harmonic transition-state theory on optB88-vdW//rev-vdW-DF2 gives Mo(C2H5)Cl3(ads) → Mo(C2H4)Cl3(ads) + H(ads) on the Mo(110) surface (remark: the same calculation in rev-vdW-DF2 missed its lab check on barriers; a bond is so stretched that an adsorbate may be little more than its pieces) a log10 of the forward rate constant in s⁻¹ (200 °C) of 7.3, a log10 of the forward rate constant in s⁻¹ (300 °C) of 8.2 and a log10 of the forward rate constant in s⁻¹ (400 °C) of 9.0.
harmonic transition-state theory on r2SCAN+rVV10//rev-vdW-DF2 gives the reaction CH2C(C)CH2O* + O* → CH2C(C)CHO* + OH* on Ru(10-15) (remark: the same calculation in rev-vdW-DF2 missed its lab check on barriers) a log10 of the forward rate constant in s⁻¹ (200 °C, per site at unit coverages) of -2.6, a log10 of the forward rate constant in s⁻¹ (300 °C, per site at unit coverages) of 0.0, a log10 of the forward rate constant in s⁻¹ (400 °C, per site at unit coverages) of 1.8 and a log10 of the backward rate constant in s⁻¹ (300 °C, per site at unit coverages) of -0.1.
harmonic transition-state theory on r2SCAN+rVV10//rev-vdW-DF2 predicts that the reaction Rh(acac)(cod)* → Rh(CH3C(O)CHC(CH2)O)(cod)* + H* on Rh(111) precovered with 5.7 NH per nm² (1.57 nm² cell, acac: acetylacetonate, cod: 1,5-cyclooctadiene) (remark: the same calculation in rev-vdW-DF2 missed its lab check on clean surfaces' barriers; the slab's lower magnetic state isn't used; may be too fast, as any rise to the separated fragments isn't counted) has a log10 of the forward rate constant in s⁻¹ (200 °C) of 3.4, a log10 of the forward rate constant in s⁻¹ (300 °C) of 4.7 and a log10 of the forward rate constant in s⁻¹ (400 °C) of 5.6.
harmonic transition-state theory on RPBE//rev-vdW-DF2 predicts that BHOC(CF3)(CHC(CF3)(O))* → hfac* + BH* on Ir(111) (hfac: hexafluoroacetylacetonate) has a log10 of the forward rate constant in s⁻¹ (200 °C) of 2.6, a log10 of the forward rate constant in s⁻¹ (300 °C) of 4.3, a log10 of the forward rate constant in s⁻¹ (400 °C) of 5.5 and a log10 of the backward rate constant in s⁻¹ (300 °C, per site at unit coverages) of 5.0.